Task: estimate the DFT (r2SCAN) result for Y2GaSi [P21/m].
Answer: 11 component of the elastic stiffness tensor in Voigt notation 171 GPa, 12 component of the elastic stiffness tensor in Voigt notation 32.7 GPa, 13 component of the elastic stiffness tensor in Voigt notation 45.5 GPa, 22 component of the elastic stiffness tensor in Voigt notation 172 GPa, 23 component of the elastic stiffness tensor in Voigt notation 47.5 GPa and 33 component of the elastic stiffness tensor in Voigt notation 147 GPa

Task: estimate the r2SCAN+U result for V5O12 [P21/c].
Answer: 11 component of the elastic stiffness tensor in Voigt notation 119 GPa, 12 component of the elastic stiffness tensor in Voigt notation 47.5 GPa, 13 component of the elastic stiffness tensor in Voigt notation 17.5 GPa, 22 component of the elastic stiffness tensor in Voigt notation 123 GPa, 23 component of the elastic stiffness tensor in Voigt notation 17.1 GPa and 33 component of the elastic stiffness tensor in Voigt notation 64.4 GPa

Task: estimate the DFT (r2SCAN) result for Y2FeAl8 [P4/mmm].
Answer: 11 component of the elastic stiffness tensor in Voigt notation 185 GPa, 12 component of the elastic stiffness tensor in Voigt notation 31.4 GPa, 13 component of the elastic stiffness tensor in Voigt notation 40.5 GPa, 33 component of the elastic stiffness tensor in Voigt notation 185 GPa, 44 component of the elastic stiffness tensor in Voigt notation 75.0 GPa and 66 component of the elastic stiffness tensor in Voigt notation 71.8 GPa

Task: estimate the DFT (r2SCAN) result for MgRuZn [Imma].
Answer: 11 component of the elastic stiffness tensor in Voigt notation 186 GPa, 12 component of the elastic stiffness tensor in Voigt notation 78.9 GPa, 13 component of the elastic stiffness tensor in Voigt notation 83.6 GPa, 22 component of the elastic stiffness tensor in Voigt notation 239 GPa, 23 component of the elastic stiffness tensor in Voigt notation 117 GPa and 33 component of the elastic stiffness tensor in Voigt notation 193 GPa

Task: estimate the DFT (r2SCAN) result for Sr2RuGa2 [C2/m].
Answer: 44 component of the elastic stiffness tensor in Voigt notation 24.5 GPa, 55 component of the elastic stiffness tensor in Voigt notation 18.2 GPa, 66 component of the elastic stiffness tensor in Voigt notation 26.0 GPa, 15 component of the elastic stiffness tensor in Voigt notation -3.3 GPa, 25 component of the elastic stiffness tensor in Voigt notation 4.1 GPa and 35 component of the elastic stiffness tensor in Voigt notation -0.2 GPa

Task: estimate the DFT (r2SCAN) result for Cr2B [C2/m].
Answer: 44 component of the elastic stiffness tensor in Voigt notation 248 GPa, 55 component of the elastic stiffness tensor in Voigt notation 186 GPa, 66 component of the elastic stiffness tensor in Voigt notation 148 GPa, 15 component of the elastic stiffness tensor in Voigt notation -1.6 GPa, 25 component of the elastic stiffness tensor in Voigt notation -12.5 GPa and 35 component of the elastic stiffness tensor in Voigt notation 22.2 GPa

Q: What does DFT (r2SCAN) give for ordered NiGa0.75Al0.25 [P4/mmm]?
A: The 11 component of the elastic stiffness tensor in Voigt notation is 208 GPa, the 12 component of the elastic stiffness tensor in Voigt notation is 163 GPa, the 13 component of the elastic stiffness tensor in Voigt notation is 163 GPa, the 33 component of the elastic stiffness tensor in Voigt notation is 209 GPa, the 44 component of the elastic stiffness tensor in Voigt notation is 107 GPa and the 66 component of the elastic stiffness tensor in Voigt notation is 109 GPa.

Task: estimate the DFT (r2SCAN) result for NbV4W3 [Pmmm].
Answer: 44 component of the elastic stiffness tensor in Voigt notation 79.8 GPa, 55 component of the elastic stiffness tensor in Voigt notation 28.8 GPa and 66 component of the elastic stiffness tensor in Voigt notation 22.2 GPa